According to DFT (PBE), the (10-10) face of LiZrTa (#194) (4.1 Å thick layer) has an average DOS within approximately ±0.2 eV of the Fermi level of 1.231 states/eV per atom.
According to r²SCAN+rVV10, the (1 0 0) face of ordered TiSi0.5Ge0.5 (#12) (8.7 Å thick layer) has an average DOS within approximately ±0.2 eV of the Fermi level of 0.636 states/eV per atom.
At the DFT (r2SCAN) level, Si5CGe4 (#160) shows an average DOS within approximately ±0.2 eV of the Fermi level of 0.063 states/eV per atom.
According to DFT (LDA), Ta (Im-3m) has an average DOS within approximately ±0.2 eV of the Fermi level of 1.326 states/eV per atom and a mean Fermi speed of 6.106 10⁵ m/s.
According to DFT (PBEsol), the (1 0 0) face of InBi (indium bismuthide) (#129) (12.2 Å thick layer) (remark: doubtful) has an average DOS within approximately ±0.2 eV of the Fermi level of 0.489 states/eV per atom.
According to DFT (PBEsol), the (11-20) surface of WTi3C4 (R-3m) (4.6 Å film) has an average DOS within approximately ±0.2 eV of the Fermi level of 0.534 states/eV per atom.
At the optB88-vdW level, Mn3FeTe4 (P-3m1) shows an average DOS within approximately ±0.2 eV of the Fermi level of 0.752 states/eV per atom, a spin polarization near the Fermi level of -6.94 % and a maximum local spin moment of 3.498 μB.
At the r²SCAN+rVV10 level, the (0001) face of η-TiNi3 (14.6 Å thick layer) (remark: doubtful) shows an average DOS within approximately ±0.2 eV of the Fermi level of 0.374 states/eV per atom.
At the DFT (PBEsol) level, a (100)-oriented film of Nb2C (niobium subcarbide) (ca. 11 Å thick, outermost niobium exchanged for tantalum) shows an average DOS within approximately ±0.2 eV of the Fermi level of 0.827 states/eV per atom.
According to DFT (PBE), the (1 1 0) face of YPbPS (#123) (11.5 Å thick layer) (remark: doubtful) has an average DOS within approximately ±0.2 eV of the Fermi level of 0.092 states/eV per atom.
At the DFT (PBEsol) level, the (100) surface of W2MoSi6 (C2/m) (15.7 Å film) shows an average DOS within approximately ±0.2 eV of the Fermi level of 0.338 states/eV per atom.
According to r²SCAN+D3(BJ)-ATM, HfTaNbC3 (#107) has an average DOS within approximately ±0.2 eV of the Fermi level of 0.300 states/eV per atom.
According to DFT (PBEsol), a (001)-oriented film of NiS (nickel monosulfide) (ca. 14 Å thick, outermost sulfur exchanged for oxygen) has an average DOS within approximately ±0.2 eV of the Fermi level of 0.704 states/eV per atom, a spin polarization near the Fermi level of -20.69 % and a maximum local spin moment of 1.127 μB.
According to DFT (r2SCAN), Be2YN2Br (#187) has an average DOS within approximately ±0.2 eV of the Fermi level of 0.306 states/eV per atom.
According to AM05, Cd4S3Te (R-3m) has an average DOS within approximately ±0.2 eV of the Fermi level of 0.153 states/eV per atom.
At the DFT (PBEsol) level, a (0001)-oriented film of Ag (elemental silver) (ca. 7 Å thick, outermost silver exchanged for indium) (remark: doubtful) shows an average DOS within approximately ±0.2 eV of the Fermi level of 0.307 states/eV per atom.